Simulation summary

[HSE06 on r²SCAN geometries] amorphous Ga-Zn oxide (Ga:Zn = 1:5), Zn atom (bonded to 4 O and 1 H; to 4 O without the defect; 1.88 Å from the defect) at an O vacancy with one H 2.8 Å away (charge -1; as H on metal; the missing O was bonded to 1 Ga and 2 Zn; the metals nearest to the vacant site are Zn at 1.5 Å, Ga at 1.6 Å, Zn at 1.9 Å, Zn at 3.2 Å and Zn at 3.5 Å) (remark: such values missed their lab check; a learned potential made the glass; metals trap two of the electrons, and in HSE06 such forms are almost never as stable as charge +1): ⁶⁷Zn C_Q = -10.0 MHz
[LAK + defect scattering theory] orthorhombic HfSi2 in #63, nitrogen interstitial defect neighboring the silicon vacancy, vacancy on the 4c Si site whose nearest neighbor is Si at 2.58 Å, in a hole beside the vacant site (remark: not checked against measurements): orientationally averaged specific residual resistivity (dilute limit) = 75.8 μΩ cm per at.%
[harmonic transition-state theory on RPBE//rev-vdW-DF2] bond-breaking step CH3OH* → CH3O* + hydrogen adatom on molybdenum (321) with a preadsorbed CH2CHCH2 density of 2.7 nm⁻², slab area 1.11 × 10⁻¹⁴ cm² per cell (remark: the reactant is unbound in this method, so this means little): decadic logarithm of the forward rate coefficient in s⁻¹ at 200 °C = 13.0, decadic logarithm of the forward rate coefficient in s⁻¹ at 300 °C = 13.1, decadic logarithm of the forward rate coefficient in s⁻¹ at 400 °C = 13.1
[r²SCAN on HSE06 geometries] baddeleyite (ZrO2), substitutional gallium impurity at the zirconium site neighboring a substitutional tantalum impurity at the zirconium site, charge -1, spin 1/2, about C1 symmetry, nucleus: Zr with 7 O at 2.06 to 2.33 Å, 3.27 Å from the atom with the most spin (remark: hardly checked against measurements for such a metal; the isotropic part lacks core polarization; in a test radical the isotropic part was over 25% off the all-electron value): axial hyperfine parameter b of ⁹¹Zr (defined by A∥ = a + 2b) = 2.09 MHz